DFT results

Formula	Symmetry	Method	Result
V₂Rh₃Ir₃	Amm2, orthorhombic	r²SCAN	interband ε2 (3 eV) 32; interband ε2 (5 eV) 8.9
Sr2Ag4InGe3	P-4m2	r²SCAN	electrons per atom (filled shells, Ag 4d) 9.8; band centre from the Fermi level (filled shells, Ag 4d) -5.13 eV; electrons per atom (filled shells, In 5s) 1.4; band centre from the Fermi level (filled shells, In 5s) -5.43 eV; electrons per atom (filled shells, In 5p) 2.3; band centre from the Fermi level (filled shells, In 5p) -2.84 eV